Calculated properties

| Formula | Space group | System | Theory | Remark | Binding energy to the step (from its best terrace site to its best step site, positive if it gathers at steps) [eV] | Change in the step energy per length (on moving the Si from the terrace to the step) [meV/Å] | Log10 of the ratio of its best step site's occupancy to its best terrace site's (dilute Boltzmann estimate at 25 °C) | Log10 of the ratio of its best step site's occupancy to its best terrace site's (dilute Boltzmann estimate at 200 °C) | Log10 of the ratio of its best step site's occupancy to its best terrace site's (dilute Boltzmann estimate at 400 °C) |
|---|---|---|---|---|---|---|---|---|---|
| Cu | Fm-3m | solute Si on the (111) surface, unreconstructed, with the B step (close-packed, with a triangular microfacet), on the vicinal (332) surface with terraces 11.7 Å wide, one Si per 7.6 Å of step | RPBE on rescaled PBEsol geometries | not checked against measurements; sensitive to the k-mesh; the binding is too near zero to tell its sign | 0.02 | -3 | 0.3 | 0.2 | 0.1 |